HSE06 on r2SCAN geometries gives an In atom (bonded to 5 O; 3.95 Å from the defect) at interstitial H (charge +1; as a hydroxyl; nearest metals Zn at 2.4 Å, In at 2.5 Å, Zn at 2.5 Å, Ga at 2.6 Å and Zn at 2.7 Å) in amorphous mixed oxide of indium, gallium and zinc in the atomic proportions 3:2:1 (remark: such values missed their lab check, which had only other elements; a learned potential made the glass) an indium-115 quadrupolar coupling C_Q of 304 MHz.
r2SCAN predicts that an In atom (bonded to 5 O at 2.04 to 2.29 Å) in amorphous In-Ga-O with In:Ga = 2:1 (quenched, defect-free, sample ID 5) (remark: such values missed their lab check, which had only other elements; a learned potential made the glass) has an indium-115 quadrupolar coupling C_Q of 245 MHz and an EFG asymmetry parameter η of 0.28.
HSE06 on r2SCAN geometries predicts that an In atom (neighbours O at 2.09, 2.11, 2.13, 2.19 and 2.19 Å; nearest metal Zn at 3.38 Å; 2.41 Å from the defect) at an O vacancy (charge +2; the missing O was bonded to 4 In; nearest metals In at 2.2 Å, In at 2.4 Å, In at 2.6 Å, Ga at 2.7 Å and In at 2.8 Å) in amorphous In-Ga-Zn oxide (In:Ga:Zn = 2:3:1) (remark: such values missed their lab check, which had only other elements; a learned potential made the glass) has an indium-115 quadrupolar coupling C_Q of 268 MHz and an EFG asymmetry parameter η of 0.67.
r2SCAN predicts that an In atom (bonded to 6 O; 3.43 Å from the defect) at interstitial H (charge +1; as a hydroxyl; nearest metals In at 2.6 Å, Zn at 2.6 Å, In at 2.6 Å, In at 2.7 Å and In at 3.2 Å) in amorphous In-Zn-O with In:Zn = 1:1 (remark: such values missed their lab check, which had only other elements; a learned potential made the glass) has an indium-115 quadrupolar coupling C_Q of 139 MHz and an EFG asymmetry parameter η of 0.61.
r2SCAN gives an In atom (bonded to 6 O at 2.10 to 2.29 Å) (the lower in coupling of 2 such) in non-crystalline In₂O₃ (quenched, defect-free, sample ID 7) (remark: such values missed their lab check, which had only other elements; a learned potential made the glass) an indium-115 quadrupolar coupling C_Q of 93 MHz and an EFG asymmetry parameter η of 0.77.
LAK on r2SCAN geometries predicts that an In atom (bonded to 5 O; 3.31 Å from the defect) at an O vacancy holding two H (charge +2; as one H on metal and a hydroxyl; the missing O was bonded to 2 In and 1 Zn; nearest metals Zn at 1.8 Å, In at 2.2 Å, In at 2.5 Å, In at 3.4 Å and In at 3.4 Å) in amorphous In-Zn oxide (In:Zn = 5:1) (remark: such values missed their lab check, which had only other elements; a learned potential made the glass; the sign means little, as η is near 1) has an indium-115 quadrupolar coupling C_Q of -180 MHz.
r2SCAN predicts that an In atom (bonded to 6 O; 2.72 Å from the defect) at interstitial H (charge +1; as a hydroxyl; nearest metals In at 2.4 Å, In at 2.6 Å, In at 2.7 Å, In at 2.8 Å and In at 3.1 Å) in amorphous mixed oxide of indium, gallium and zinc in the atomic proportions 10:1:1 (remark: such values missed their lab check, which had only other elements; a learned potential made the glass; the sign means little, as η is near 1) has an indium-115 quadrupolar coupling C_Q of -251 MHz and an EFG asymmetry parameter η of 0.90.
HSE06 on r2SCAN geometries gives an In atom (bonded to 6 O; 3.76 Å from the defect) at interstitial H (charge -1; as a hydroxyl; nearest metals Ga at 2.2 Å, Zn at 2.3 Å, In at 2.4 Å, In at 3.0 Å and In at 3.0 Å) in amorphous mixed oxide of indium, gallium and zinc in the atomic proportions 2:1:1 (remark: such values missed their lab check, which had only other elements; a learned potential made the glass; it may ionize in a larger cell; metals trap two of the electrons, and in HSE06 such forms are almost never as stable as charge +1; the sign means little, as η is near 1) an indium-115 quadrupolar coupling C_Q of -174 MHz.
LAK on r2SCAN geometries predicts that an In atom (bonded to 5 O and 1 H; to 6 O without the defect; 2.28 Å from the defect) at interstitial H (charge -1; as H on metal; nearest metals Ga at 1.6 Å, In at 2.3 Å, In at 3.0 Å, Ga at 3.4 Å and In at 3.5 Å) in amorphous In-Ga-O with In:Ga = 3:1 (remark: such values missed their lab check, which had only other elements; a learned potential made the glass; usually not the lowest form at this charge; includes a lasting rearrangement of the glass) has an indium-115 quadrupolar coupling C_Q of 239 MHz.
HSE06 on r2SCAN geometries gives an In atom (bonded to 6 O at 2.09 to 2.29 Å) in amorphous In-Ga oxide (In:Ga = 1:1) (defect-free, quenched sample 8) (remark: such values missed their lab check, which had only other elements; a learned potential made the glass) an indium-115 quadrupolar coupling C_Q of -143 MHz.
r2SCAN gives an In atom (bonded to 5 O; 3.57 Å from the defect) at an O vacancy (charge +2; the missing O was bonded to 1 In and 3 Zn; nearest metals Zn at 2.3 Å, In at 2.4 Å, Zn at 2.8 Å, Zn at 2.9 Å and Zn at 3.0 Å) in amorphous In-Zn oxide (In:Zn = 1:2) (remark: such values missed their lab check, which had only other elements; a learned potential made the glass) an indium-115 quadrupolar coupling C_Q of 242 MHz and an EFG asymmetry parameter η of 0.56.
r2SCAN gives an In atom (bonded to 5 O; 2.83 Å from the defect) at interstitial H (charge -1; as a hydroxyl; nearest metals Zn at 2.4 Å, Zn at 2.5 Å, Zn at 2.6 Å, Zn at 2.7 Å and In at 2.8 Å) in amorphous mixed oxide of indium, gallium and zinc in the atomic proportions 1:1:2 (remark: such values missed their lab check, which had only other elements; a learned potential made the glass; it may ionize in a larger cell; metals trap two of the electrons, and in HSE06 such forms are almost never as stable as charge +1) an indium-115 quadrupolar coupling C_Q of -180 MHz and an EFG asymmetry parameter η of 0.43.